HSE06 predicts that In-site Hf near the a-HfO2/a-In3GaZn2O8 interface (z = 3.1 Å into a-In3GaZn2O8 (z = 0 at interface 1), bonding neighbors: 5 O) (remark: one site in one model) has a total spin magnetization in charge state +1 of 0.00 Bohr magnetons, a shortest bond length of the Hf atom, to O, charge state +1 of 1.961 angstrom and an IAO partial charge on Hf (charge state +1) of 1.55 e.

HSE06 predicts that interstitial O near the interface of ZrO2/SiO2 on Si(001) (0.2 Å into the amorphous SiO2 from interface 3, the second interface of SiO2 with ZrO2, bonded to 1 O + 2 Zr at charge 0, bonded to 2 Zr at charge -2) (remark: one site in one model; the defect moves or rebonds away from this site; its depth differs with its charge) has a total spin magnetization in charge state -2 of 0.00 Bohr magnetons, a shortest bond length of the O atom, to Zr, charge state -2 of 1.912 angstrom and an IAO partial charge on O (charge state -2) of -0.69 e.

HSE06 predicts that O vacancy with added N near the amorphous SiO2/amorphous InGaZnO4 interface (distance from interface 1 into the amorphous InGaZnO4: 1.3 Å) (remark: one site in one model; the passivant doesn't stay bonded at the defect) has a total spin magnetization in charge state +5 of 0.00 Bohr magnetons, a shortest bond length of the N atom, to O, charge state +5 of 1.172 angstrom and an IAO partial charge on N (charge state +5) of 0.33 e.

r2SCAN+rVV10 gives a single HF molecule on ideal (defect-free) free-standing 2D InSe monolayer (at the equilibrium physisorption geometry) a total spin magnetic moment of 0.00 Bohr magnetons.

HSE06 predicts that Al-site Mo near the a-Al2O3/a-InGa3Zn2O8 interface (z = 0.0 Å into a-InGa3Zn2O8 (z = 0 at interface 1), bonding neighbors: 5 O) (remark: one site in one model) has a total spin magnetization in charge state +2 of 1 Bohr magnetons, a shortest bond length of the Mo atom, to O, charge state +2 of 1.800 angstrom, an IAO partial charge on Mo (charge state +2) of 1.81 e and a maximum on-site spin moment from Hirshfeld partitioning, on Mo, charge state +2 of 0.79 Bohr magnetons.

HSE06 gives a near-interfacial C_i defect in the SiO2-on-4H-SiC(1-100) structure (depth 2.4 Å on the 4H-SiC side of interface 1, 1-C/2-Si bonded at q = +2, 1-C/3-Si bonded at q = -2) (remark: one site in one model; its depth differs with its charge) a total spin magnetization in charge state +1 of 1 Bohr magnetons, a nearest-neighbour distance of the C atom (C–C), q = +1 of 1.309 angstrom, an IAO partial charge on C (charge state +1) of -0.45 e and a maximum on-site spin moment from Hirshfeld partitioning, on C, charge state +1 of 0.30 Bohr magnetons.

HSE06 predicts that C on Ga's site with added H near the interface of Si3N4 on the polar faces of GaN (interface 1 (Si3N4 on Ga-polar GaN(0001)), 0.5 Å into the GaN) (remark: one site in one model) has a total spin magnetization in charge state -2 of 0.00 Bohr magnetons.

HSE06 predicts that a Si vacancy near the interface of Si4O5N2 on Si(001) (5.1 Å into the Si from interface 1, at a site bonded to 4 Si) (remark: one site in one model) has a total spin magnetization in charge state -2 of 0.00 Bohr magnetons and a closest Si–Si distance across the vacancy at charge -2 of 2.56 angstrom.

HSE06 gives an N vacancy near the heterointerface of Al0.5Ga0.5N grown pseudomorphically on GaN(0001) (3.5 Å from interface 1 into the Al0.5Ga0.5N facing the Ga-polar (0001) face of GaN, bonded to 2 Al plus 2 Ga) (remark: one site in one model) a total spin magnetization in charge state 0 of 1 Bohr magnetons, a shortest Al-Ga distance across the vacancy in charge state 0 of 3.02 angstrom and a maximum on-site spin moment from Hirshfeld partitioning, on Ga, charge state 0 of 0.21 Bohr magnetons.

HSE06 gives O vacancy in the vicinity of the a-Al2O3/a-HfO2 interface (z = 4.1 Å into a-Al2O3 (z = 0 at interface 1), bonding neighbors: 3 Al) (remark: one site in one model) a total spin magnetization in charge state 0 of 0.00 Bohr magnetons and a closest Al–Al distance across the vacancy at charge 0 of 2.72 angstrom.

HSE06 gives an Al vacancy near the heterointerface of Al0.25Ga0.75N grown pseudomorphically on GaN(0001) (d = 4.2 Å from interface 1 into Al0.25Ga0.75N, the Ga face (0001) of GaN against Al0.25Ga0.75N, 4-fold N coordination) (remark: one site in one model; the defect moves or rebonds away from this site) a total spin magnetization in charge state +3 of 0.00 Bohr magnetons and a closest N–N distance across the vacancy at charge +3 of 1.26 angstrom.

HSE06 gives a Si dangling bond (backed by three O) with added SH near the interface of SiO2 on Si0.75Ge0.25(110) strained to Si (4.3 Å into the amorphous SiO2 from interface 2) (remark: one site in one model) a total spin magnetization in charge state 0 of 0.00 Bohr magnetons.

HSE06 gives Ti on S's site in free-standing monolayer 1T-HfS2 (remark: the same atoms are lower as another defect; such sites, shapes and spins missed their lab check) a N_↑ − N_↓ (q = +2) of 2 Bohr magnetons, a nearest-neighbour Ti–S distance in charge state +2 of 2.45 angstrom, a height of the Ti atom above the outermost atomic plane (q = +2) of 0.79 angstrom, a net atomic charge of Ti from Bader analysis, charge state +2 of 0.92 e, a N_↑ − N_↓ (q = +1) of 3 Bohr magnetons and a nearest-neighbour Ti–S distance in charge state +1 of 2.51 angstrom.

HSE06 gives an In dangling bond (backed by two As and two O) with Si in place of the In near the interface of Al2O3 on In-terminated InAs(001) (1.0 Å beneath interface 1 in InAs, upper cation-terminated (001) InAs–Al2O3 interface) (remark: one site in one model) a total spin magnetization in charge state +2 of 0.00 Bohr magnetons, a shortest bond length of the Si atom, to O, charge state +2 of 1.678 angstrom and an IAO partial charge on Si (charge state +2) of 1.12 e.

HSE06 gives an O vacancy in the near-interface region of SiO2 on polar-face Al0.25Ga0.75N (1.4 Å into amorphous SiO2 from interface 1 (metal-polar Al0.25Ga0.75N(0001)/SiO2), site bonded to 1 Ga and 2 Si) (remark: one site in one model) a total spin magnetization in charge state 0 of 0.00 Bohr magnetons and a shortest Si-Ga distance across the vacancy in charge state 0 of 4.03 angstrom.

HSE06 predicts that interstitial O near the interface of Al2O3 on 4H-SiC(0001) (4.6 Å into the amorphous Al2O3 from interface 2, the C face, (000-1), of 4H-SiC against Al2O3, bonded to 3 Al at charge -2) (remark: one site in one model) has a total spin magnetization in charge state -2 of 0.00 Bohr magnetons, a shortest bond length of the O atom, to Al, charge state -2 of 1.796 angstrom and an IAO partial charge on O (charge state -2) of -0.92 e.

HSE06 gives an N dangling bond (backed by two Si) with S in place of the N near the interface of nitrided SiO2 on Si(110) (0.2 Å into the Si from interface 2) (remark: one site in one model) a total spin magnetization in charge state 0 of 0.00 Bohr magnetons, a shortest bond length of the S atom, to Si, charge state 0 of 2.088 angstrom and an IAO partial charge on S (charge state 0) of -0.39 e.

HSE06 gives O vacancy in the vicinity of the a-SiO2/a-ZrO2 interface (z = 4.1 Å into a-SiO2 (z = 0 at interface 2), bonding neighbors: 2 Si) (remark: one site in one model) a total spin magnetization in charge state +2 of 0.00 Bohr magnetons and a closest Si–Si distance across the vacancy at charge +2 of 4.73 angstrom.

HSE06 gives an O vacancy with 2 N in place of 2 O beside it near the interface of amorphous La2O3 on amorphous SiO2 (0.5 Å into the amorphous La2O3 from interface 1) (remark: one site in one model) a total spin magnetization in charge state 0 of 0.00 Bohr magnetons.

HSE06 predicts that arsenic vacancy near the Al2O3/In0.5Ga0.5As(110) interface (5.0 Å deep in In0.5Ga0.5As, measured from interface 1 (upper (110) face of In0.5Ga0.5As against Al2O3), 2 Ga + 2 In neighbours) (remark: one site in one model) has a total spin magnetization in charge state -3 of 0.00 Bohr magnetons and a shortest Ga-In distance across the vacancy in charge state -3 of 2.67 angstrom.

HSE06 predicts that an O vacancy near the interface of HfO2/SiO2 on Si(001) (model 2) (0.1 Å on the a-SiO2 side of interface 3, the second one between SiO2 and HfO2, at a site bonded to 1 Hf + 1 Si) (remark: one site in one model) has a total spin magnetization in charge state +2 of 0.00 Bohr magnetons and a shortest Si-Hf distance across the vacancy in charge state +2 of 4.93 angstrom.